| compound | space group | system | theory | remark | result |
|---|---|---|---|---|---|
| α-quartz SiO2 | P3221 | vacancy of Si, net spin 1 μB at charge -3 and 0 μB at charge -4, in a metastable form at charge -3 | DD-r2SCAN | an unsure charge correction | ΔQ (-3/-4) 2.22 amu^½ Å; largest single-atom relaxation between charge states -3 and -4 0.21 Å |
| [GaF2(H2O)4]⁺(aq) | - | octahedral coordination, spin singlet | B3LYP-D4/C-PCM with no outer waters | - | O–H bond length for the most positively charged H 0.973 Å; zero-point vibrational energy 270.6 kJ/mol; number of atoms coordinated to Ga 6 |
| gas-phase dissociative ionization e⁻ + GeMe(vinyl) → Ge(vinyl)⁺ + CH3 + 2 e⁻ | - | - | r2SCAN-D4//ωB97X-D3(BJ) | not checked against measurements | thermochemical threshold at 0 K 9.50 eV |
| L12 ZrIr3 | Pm-3m | r2SCAN structure | LAK | - | resistivity–mean free path product, constant-λ approximation 8.74 ×10⁻¹⁶ Ω m² |
| diffusion of the Al vacancy along the coincidence interface of Al3Sc(111) with Ta-terminated WC-type TaN(0001) | - | 1:4 coincidence cell, rotation angle 0°, TaN strained by -1.6% and -1.6% | PBEsol | the same calculation in r2SCAN missed its lab check; an idealized interface | migration activation energy Ea,m parallel to [10-1] 1.10 eV; migration activation energy Ea,m parallel to [-12-1] 1.10 eV; lowest-direction migration energy relative to bulk 0.11 eV; migration barrier in the easiest direction minus the bulk's, plus the segregation energy 0.40 eV |
| F adatom on hydroxylated monoclinic ZrO2(-111) with 4.5 bridging OH per nm² | - | coverage of 0.75 nm⁻² | RPBE-D3//r2SCAN+rVV10 | not checked against measurements; a bond of the surface opens | adsorption energy (negative if bound) -2.78 eV; adsorption energy per half F2 molecule consumed, free F2 as reference -1.80 eV |
| β-Si3N4(10-10) with surface group densities of 4.5 nm⁻² for NH2 and 4.5 nm⁻² for NH | - | etch step (*N)3Si(NH2) + HF(g) + HF(g) → (*N)2SiF(NH2) + *NH + HF(g) (HF breaking the Si-N back bond, with a second HF as the proton's relay), A_cell = 1.32 nm² | RPBE//r2SCAN+rVV10 | r2SCAN+rVV10 missed its lab check on barriers; a higher saddle may lie on the way; a lower path may exist; the saddle covers only a later part of the step; the saddle covers only part of the step | energy barrier for the back reaction from the adsorbed product complex 1.40 eV |
| gaseous H2Se⁺ | - | doublet, cation of: hydrogen selenide | ωB97X-D3(BJ) | - | Hirshfeld charge of the selenium atom 0.70 e; net charge on each H atom from Hirshfeld population analysis 0.15 e; Hirshfeld spin population on the Se atom 0.96; Hirshfeld ρs per H atom 0.02 |
| clean Si(111)-2×2 with adatoms | - | reaction SiH3Cl(g) → SiH3* + Cl* (dissociative adsorption; SiH3 goes to the Si rest atom and Cl to the Si adatom) at an adatom and the nearest rest atom (bare Si and bare Si), A_cell = 1.54 nm² | r2SCAN+rVV10 | this method missed its lab check on barriers | reaction barrier with respect to the adsorbed initial state 0.15 eV; ΔE‡ relative to separated reactants -0.21 eV; reverse barrier height 1.91 eV; maximum cumulative rise in energy from any state to a later one on the reaction profile, net of any dips 0.15 eV |
| gas-phase bond cleavage in SnCl3(NiPr2)⁻ yielding SnCl2(NiPr2) + Cl⁻ | - | - | ωB97M-V//ωB97X-D3(BJ) | not checked against measurements | dissociation energy at 0 K 1.67 eV |
| additional F atom in a-Ta4N5 | - | in one simulation cell, at the energetically most favorable site, 2.09, 2.25 and 2.40 Å from neighboring Ta atoms | r2SCAN | a most stable site has a host atom moved to another place, and a lower one may have been missed; a learned potential made the glass | q_Bader(F) -0.78 e; approximate partial molar volume of fluorine (per atom) 8.5 Å^3; largest displacement magnitude among host atoms (on N) 2.12 Å |
| (001)-oriented ferroelectric PbTiO3 film (P4mm) sandwiched between short-circuited rhodium-terminated RhAl(001) electrodes | - | 16 cation planes thick, ending in TiO2 below and PbO above, CsCl-type RhAl strained to fit the film, abrupt single-domain model | RPBE on r2SCAN+rVV10 geometries | not checked against measurements; the electrode is strained by up to 7.8%; carriers spilled into the film in r2SCAN+rVV10, so barriers and fields reflect a pinned band edge, not the interface | difference in average electron barrier height of the two interfaces (polarization up minus down) 0.51 eV |
| Cl_Ni at the NiAl(110)//Ru(0001) CSL interface | - | preferred site, one solute per 0.93 nm², interface cell of 8:15 surface cells, relative rotation 30°, strain applied to Ru -0.2% and -2.2% | r2SCAN | an idealized interface, with no sites tried inside the Ru | d_min(Cl-Ru) at the Cl solute 2.33 Å; d_min(Cl-Al) at the Cl solute 2.55 Å; d_min(Cl-Ni) at the Cl solute 2.57 Å; net Bader charge of the Cl solute -0.92 e; Voronoi volume of the Cl solute 14.3 Å^3 |
| amorphous Al2O3 with 7.2 F per nm² | - | reaction Al* + F* + C2H6(g) → Al(C2H5)* + HF(g) at a top Al atom (originally bonded to 2 O and 2 F), 1.11 nm² cell | ωB97M-V//r2SCAN+rVV10 | not checked against measurements; one patch of a glass that a learned potential made; the surface is metastable, as it has a lower form | reaction energy of the ligand's uptake 1.86 eV |
| Co(0001) with 4.8 Br per nm² on its terrace | - | etch step *CoBr + *Br → CoBr2(g) (the Co is an adatom, and takes Br from the terrace), 0.84 nm² cell | r2SCAN+rVV10 | not checked against measurements; the product is barely a minimum | energy barrier of the back reaction from the adsorbed products 0.00 eV |
| 3C-silicon carbide | F-43m | point defect H_C, neutral, off-center H, 1 unpaired electron, defect concentration 1×10²⁰ cm⁻³ | r2SCAN + T-matrix and Boltzmann transport | this method missed its lab check; leaves out scattering by the defect's spin or reorientation; may not be converged in the phonon mesh | lattice thermal conductivity (T = 300 K, boundary mean free path Λb = 20 nm) 26.9 W m-1 K-1; lattice thermal conductivity (T = 300 K, boundary mean free path Λb = 100 nm) 52.0 W m-1 K-1; lattice thermal conductivity (T = 300 K, boundary mean free path Λb = 1000 nm) 80.7 W m-1 K-1 |